Simulation summary

r2SCAN predicts that YAgIn [P-6m2] has a NN Ag–In separation of 2.77 Å and a NN Y–Ag separation of 3.29 Å. r2SCAN predicts that Cu2 Pd2 Zn7 [Imm2, orthorhombic] has a Fermi-level DOS projected onto Pd 4d orbitals (per eV per Pd atom) of 0.14, a Fermi-level DOS projected onto Cu 3d orbitals (per eV per Cu atom) of 0.072 and a Fermi-level DOS projected onto Zn 3d orbitals (per eV per Zn atom) of 0.006. r2SCAN+rVV10 predicts that Ag3 Ga8 In1 Se14 [Cm, monoclinic] has an E_f of -0.61 eV/atom. r2SCAN gives Co1 Ga4 Ni2 Y1 [R-3m, rhombohedral] a stiffness matrix element C11 of 233 GPa, a stiffness matrix element C12 of 90.8 GPa, a stiffness matrix element C13 of 63.5 GPa, a stiffness matrix element C33 of 168 GPa, a stiffness matrix element C44 of 61.3 GPa and a stiffness matrix element C14 of -36.9 GPa. r2SCAN gives P1 Sc1 Y1 [I4/mmm, tetragonal] a Drude plasma frequency of 2.98 eV, an RMS Fermi velocity of 2.63 ×10⁵ m/s, a ρ_0 × λ of 16.6 ×10⁻¹⁶ Ω m², a minimum plasma frequency of 2.40 eV, a maximum Drude plasma frequency of 3.24 eV and a ρλ product along the best axis of 14.7 ×10⁻¹⁶ Ω m². r2SCAN+rVV10 predicts that Br2 Ce1 Te2 [C2/m, monoclinic] has a closest Te–Te contact distance of 2.68 Å and a NN Ce–Br separation of 2.86 Å. HSE06 predicts that La3 Mn1 S6 [Cmc21, orthorhombic] has a calculated minimum direct band gap of 0.66 eV. r2SCAN gives MgZrCoRh [F-43m] a DOS at the Fermi level of 0.39 per eV per atom. r2SCAN+U gives Cr3 O24 P6 W1 [P1, triclinic] a stiffness matrix element C24 of 5.6 GPa, a stiffness matrix element C25 of -0.1 GPa, a stiffness matrix element C26 of -0.4 GPa, a stiffness matrix element C34 of -2.1 GPa, a stiffness matrix element C35 of 0.2 GPa and a stiffness matrix element C36 of -0.2 GPa. r2SCAN+rVV10 predicts that Cs1 I6 K1 Tc1 [P312, trigonal] has a calculated band-gap energy of 1.49 eV. r2SCAN predicts that CaAg2Ge2 [I4/mmm] has a wavelength of the reflectance dip of 640 nm and a R_min at the reflectivity dip of 37 %. HSE06 predicts that KAuO2 [Cmcm] has a calculated minimum direct band gap of 3.73 eV, a bandgap calculated with spin–orbit coupling (SOC) of 3.28 eV and a calculated smallest same-k valence-to-conduction gap with SOC of 3.76 eV. r2SCAN+rVV10 gives Ag3 Al2 In1 Se6 [I-4, tetragonal] a stiffness matrix element C11 of 74.9 GPa, a stiffness matrix element C12 of 52.8 GPa, a stiffness matrix element C13 of 51.4 GPa, a stiffness matrix element C33 of 64.8 GPa, a stiffness matrix element C44 of 16.1 GPa and a stiffness matrix element C66 of 23.2 GPa. r2SCAN+rVV10 gives BaNiSb2 [Cmcm] a Fermi-level DOS projected onto Ba 5d orbitals (per eV per Ba atom) of 0.19, a Fermi-level DOS projected onto Ni 3d orbitals (per eV per Ni atom) of 0.42, a Fermi-level DOS projected onto Sb 5s orbitals (per eV per Sb atom) of 0.037 and a Fermi-level DOS projected onto Sb 5p orbitals (per eV per Sb atom) of 0.31. r2SCAN predicts that Al1 Sc1 Y2 [P4mm, tetragonal] has a volume of 26.4 Å³ per atom. r2SCAN predicts that Au6 Ge1 Zn2 [C2/m, monoclinic] has an absolute value of eQV_zz/h at the germanium nucleus of 48.1 MHz and a maximum germanium nuclear quadrupole resonance (NQR) frequency of 7.81 MHz. r2SCAN predicts that LaMg2Ru [Cmcm] has an average Bader volume of La of 26.5 Å3, an average Bader volume of Mg of 11.6 Å3 and an average Bader volume of Ru of 43.5 Å3. r2SCAN predicts that Ga4 Sc3 [I4/mmm, tetragonal] has a volume of 19.1 Å³ per atom. r2SCAN predicts that Ni1 Sn2 Y3 [Pnma, orthorhombic] has a 5p orbital population per Sn atom (occupied states) of 3.3 and an E_F-referenced center of mass of the occupied Sn 5p partial DOS of -2.23 eV. HSE06 gives As1 Br5 Rb2 [I4mm, tetragonal] a calculated band-gap energy of 3.33 eV. r2SCAN predicts that Bi1 Mg1 Sc2 [P4/mmm, tetragonal] has a largest on-site spin moment (sphere-integrated) of 0.46 Bohr magnetons. r2SCAN+rVV10 predicts that Ac1 S1 [Fm-3m, cubic] has a mean Bader effective charge Q_B of Ac of 1.69 e and a mean Bader effective charge Q_B of S of -1.69 e. HSE06 gives Rb4InU3O12 [I4/mmm] a calculated band-gap energy of 2.81 eV. r2SCAN+rVV10 gives BaLaCl4 [C2/c] a Ba-site V_zz of 5.83 ×10²¹ V/m², an asymmetry parameter η of the Ba EFG tensor of 0.32, an absolute value of eQV_zz/h at the barium nucleus of 33.3 MHz, a maximum barium nuclear quadrupole resonance (NQR) frequency of 16.9 MHz, a La-site V_zz of -7.81 ×10²¹ V/m² and an asymmetry parameter η of the La EFG tensor of 0.25.